* monoclinic hafnia (P2_1/c), Hf-site Al adjacent to O-site N, charge +1, spin 1/2, on the O site with 3 Hf at a mean 2.08 Å, about C1 symmetry, nucleus: O with 1 Al at 1.87 Å and 2 Hf at 2.07 to 2.10 Å, 2.47 Å from the atom with the most spin: HSE (remark: this charge is never the stable one) p contribution to the site's PAW-sphere spin magnetisation 0.024 electrons
* fluorinated wurtzite ZnO(0001), with 5.6 bridging F per nm², etch step *ZnF2 + *O + HF(g) + H2O(g) → *ZnF2-F + *O-H + H2O(g) (HF splitting its H-F bond over ZnF2 and O, with H2O as the proton's relay), cell area 1.08 nm²: rev-vdW-DF2//r2SCAN+rVV10 (remark: not checked against measurements; a higher saddle may lie on the way; other bonds change too; the barrier may be largely the molecule's release from another site; the polar slab has an unscreened field; the product isn't quite the equation's) backward barrier from the adsorbed product state 0.93 eV
* isolated neutral Cl–Ti diatomic system, zero of energy at infinitely separated atoms, lowest electronic state obtained: scalar-relativistic ωB97M-V (remark: not checked against measurements) V(r = 1.1 Å) 49.49 eV, V(r = 1.2 Å) 32.09 eV, V(r = 1.3 Å) 20.02 eV, V(r = 1.4 Å) 11.78 eV, V(r = 1.5 Å) 6.088 eV, V(r = 1.6 Å) 2.183 eV
* tetragonal-phase ZrO2 with space group P42/nmc, epitaxially strained to the (001) plane of the polar phase at +1% biaxial strain, in its own lowest-energy orientation: DFT-LDA (remark: the same calculation in r2SCAN+rVV10 missed its lab check) orientationally averaged static dielectric constant, clamped cell 53.8, out-of-plane static permittivity at fixed strain, fourfold axis in plane 67.9, ε_min^S (static, smallest principal value) 19.0, intermediate principal low-frequency dielectric constant at constant strain, ionic plus electronic 67.9, maximum principal static dielectric constant, strain-clamped 74.5
* gas-phase reaction InH2(CF3) → InH2 + CF3: a collision-limit estimate on CCSD(T)//PBE0-D3(BJ) (remark: not checked against measurements) upper-limit estimate of log10(k∞ / s⁻¹) at T = 200 °C -12.1, upper-limit estimate of log10(k∞ / s⁻¹) at T = 300 °C -7.0, upper-limit estimate of log10(k∞ / s⁻¹) at T = 400 °C -3.5
* interstitial Zn in amorphous InGaZnO4, q = +2, mean over supercells: r²SCAN (remark: not checked against measurements; a learned potential made the glass; a lower path may be missing) Em (10 Å, from lowest-energy site) 1.93 eV
* the gas-phase ligand exchange RhCl(CO)2 + BH3 → RhH(CO)2 + BH2Cl: transition-state theory with Eckart tunneling on PW6B95-D3(BJ)//ωB97X-D3(BJ) (remark: not checked against measurements; in ωB97M-V at 300 °C it's limited by collisions, so only an upper bound; overstated, as the saddle lies below the reactants; the pair may be trapped as a complex) common logarithm of the high-pressure limiting rate coefficient in cm³ molecule⁻¹ s⁻¹ at 100 °C -9.2, common logarithm of the high-pressure limiting rate coefficient in cm³ molecule⁻¹ s⁻¹ at 200 °C -9.2, common logarithm of the high-pressure limiting rate coefficient in cm³ molecule⁻¹ s⁻¹ at 300 °C -9.1, common logarithm of the high-pressure limiting rate coefficient in cm³ molecule⁻¹ s⁻¹ at 400 °C -9.1
* interstitial O2 in an amorphous In–Ga–Zn oxide with atomic ratio In:Ga:Zn = 5:1:3, at a site beside a void where it rests at charge 0 as a triplet O2 molecule, with O bonded to Zn at 2.40 Å, In at 2.62 Å, and O bonded to no metal, Fermi level at the conduction band minimum, against O2 gas: r²SCAN (remark: a learned potential made the glass; not checked against measurements, and a related check on crystals missed; without dispersion; one site in one model) ΔEf (charge 0) 0.97 eV, ΔEf (charge -2) 0.72 eV
* gas-phase reaction WOI4 → WI4 + O: r2SCAN+rVV10//PBE0-D3(BJ) (remark: not checked against measurements) enthalpy change for the reaction at 298 K 563.9 kJ mol⁻¹
* non-crystalline SiO2 with 4.1 surface OH groups per square nanometer, reaction O-H* + RuCpEt(CO)2 → O-RuEt(CO)2* + CpH (RuCpEt(CO)2 = dicarbonyl(cyclopentadienyl)(ethyl)ruthenium), A = 1.45 nm², P = 10 Pa: transition-state theory on r2SCAN+rVV10 (remark: this method missed its lab check on sticking probabilities; one patch of a glass that a learned potential made; the adsorbed and transition states count from slightly different forms of the surface; the reference surface relaxed to a lower form; the slab has a lower form; with estimated vibrations) log10 of net reaction events per site per second at 150 °C, disregarding competing reactions -11.0, log10 of net reaction events per site per second at 250 °C, disregarding competing reactions -8.7, log10 of net reaction events per site per second at 350 °C, disregarding competing reactions -7.0, log10 of net reaction events per site per second at 450 °C, disregarding competing reactions -5.9
* InMe3 adsorbed on Si(111), with one CH3 on each top Si atom, coverage 0.87 per nm², intact: r2SCAN+rVV10 net Bader charge of the adsorbate -0.02 e, ΔE_vac on adsorption 0.19 eV
* a-InGaZnO4 cooled at a rate of 270 × 10¹² K/s, O atom (bonded to 4 In; 3.72 Å from the defect) at interstitial H (charge +1; as a hydroxyl; nearest metals Zn at 2.4 Å, Zn at 2.5 Å, Ga at 2.6 Å, In at 2.8 Å and Zn at 2.8 Å): HSE06 on r2SCAN geometries (remark: such values missed their lab check; a learned potential made the glass; includes a lasting rearrangement of the glass) ¹⁷O NMR quadrupolar coupling parameter C_Q 2.25 MHz